First-principles data

aqueous species SnCl4(OH)2²⁻, octahedral, S = 0 by ωB97M-V/SMD//B3LYP-D4 with no outer waters → intrinsic atomic orbital charge on Sn 1.51 e, mean intrinsic atomic orbital charge per Cl ligand -0.59 e, mean intrinsic atomic orbital charge per hydroxide ligand -0.58 e, intrinsic atomic orbital charge on the most positive H 0.379 e
gas-phase dissociation Nb(NtBu)H3 → NbH3 + NtBu by B2GP-PLYP-D3(BJ)//ωB97X-D3(BJ) (remark: not checked against measurements; a structure keeps a stray imaginary mode) → bond dissociation energy at 0 K 6.40 eV